Simulation summary

Compound  Symmetry  Functional  Result
SrRh4Si4  P4_2/nmc  r²SCAN  bulk resistivity times mean free path along the axis where the product is largest 22.0 ×10⁻¹⁶ Ω m²
Ti5AuGa2  I4/mcm  r²SCAN  bulk resistivity times mean free path along the axis where the product is largest 39.1 ×10⁻¹⁶ Ω m²
La2Pd4AlSn3  P-4m2  r²SCAN  bulk resistivity times mean free path along the axis where the product is largest 25.0 ×10⁻¹⁶ Ω m²
Ni3Ge2  Pnma  r²SCAN  bulk resistivity times mean free path along the axis where the product is largest 21.3 ×10⁻¹⁶ Ω m²
LaPdAu4  P-6m2  r²SCAN  bulk resistivity times mean free path along the axis where the product is largest 20.5 ×10⁻¹⁶ Ω m²
CaCu3Ga2  Cmcm  r²SCAN  bulk resistivity times mean free path along the axis where the product is largest 18.8 ×10⁻¹⁶ Ω m²
ZrCuGa2  P4/mmm  r²SCAN  bulk resistivity times mean free path along the axis where the product is largest 17.0 ×10⁻¹⁶ Ω m²
Ta2Nb3Ru2  C2/m  r²SCAN  bulk resistivity times mean free path along the axis where the product is largest 15.0 ×10⁻¹⁶ Ω m²
La10Sn3Bi3  P-62m  r²SCAN  bulk resistivity times mean free path along the axis where the product is largest 62.7 ×10⁻¹⁶ Ω m²; transport spin polarisation 74 %
Mg4Pd15Zn  P4/mmm  r²SCAN  bulk resistivity times mean free path along the axis where the product is largest 10.1 ×10⁻¹⁶ Ω m²
La5Al2Ge  I4/mcm  r²SCAN  bulk resistivity times mean free path along the axis where the product is largest 43.2 ×10⁻¹⁶ Ω m²; transport spin polarisation 15 %
SrCuTe2Se4  I-42m  r2SCAN+rVV10  bulk resistivity times mean free path along the axis where the product is largest 49.6 ×10⁻¹⁶ Ω m²